Calculated properties

## beta-gallium oxide [C2/m, monoclinic], S–Fe defect pair (S_O–Fe_Ga), charge 0, spin 5/2, on the O site with 3 Ga at a mean 1.91 Å and the Ga site with 6 O at a mean 2.00 Å, about C1 symmetry, nucleus: Fe with 5 O at 1.94 to 2.15 Å and 1 S at 2.31 Å, part of the defect and with the most spin
HSE results
remark: transition-metal guests' couplings missed their lab check; the orbital term is left out, and may be large
⁵⁷Fe isotropic HFC constant: -20.0 MHz
axial component T of the ⁵⁷Fe hyperfine tensor (A∥ = a_iso + 2T): -0.38 MHz

## reaction Ru(PhEt)(chd)* + O* → Ru(cyclo[CH2CHCHCHCHCH])(PhEt)* + OH* on Ru(10-11), PhEt: ethylbenzene, chd: 1,3-cyclohexadiene
r²SCAN+rVV10//rev-vdW-DF2 results
remark: this method puts whole depositions too far uphill; an adsorbed state has a lower form, perhaps behind a barrier; an adsorbate's ring lies on the surface, and has nearly left its metal
reaction energy with each species adsorbed separately: -3.19 eV

## a-In-Zn-O (cation ratio In:Zn = 1:2), O atom (bonded to 1 In and 3 Zn; 3.14 Å from the defect) at interstitial H (charge -1; as H on metal; nearest metals Zn at 1.6 Å, Zn at 1.7 Å, Zn at 3.2 Å, Zn at 3.2 Å and Zn at 3.2 Å)
LAK on r²SCAN geometries results
remark: such values missed their lab check; a learned potential made the glass; usually not the lowest form at this charge
¹⁷O quadrupolar coupling constant C_Q: -1.74 MHz

## isolated Nb atom adsorbed at the B-type ledge of Al(111) (triangular microfacet geometry)
GGA-PBEsol results
remark: the same calculation in r2SCAN+rVV10 missed its lab check on barriers; the adatom is metastable, as it's lower once it enters or rearranges the surface; it may sink or react before it hops
terrace migration energy for hopping, upper terrace: 0.153 eV